DFT results

compound; symmetry; functional; result
BaRh2Sn; Pmmn; DFT-r2SCAN; E above hull 41 meV/atom
TaRh2Au; P4/mmm; DFT-r2SCAN; "EFG Vzz (Au) -7.32 ×10²¹ V/m²; ηQ(Au) 0.00; absolute value of the nuclear quadrupole coupling constant of gold 96.9 MHz; maximum gold nuclear quadrupole resonance (NQR) frequency 48.4 MHz"
Ca6SiN2; C2/m; r2SCAN+rVV10; total magnetic moment per atom 0.00 μ_B/atom
CsCr4VSe8; P-1; DFT-r2SCAN; "nearest-neighbour Cr–Se distance 2.49 angstrom; nearest-neighbour V–Se distance 2.54 angstrom; nearest-neighbour Cs–Se distance 3.60 angstrom"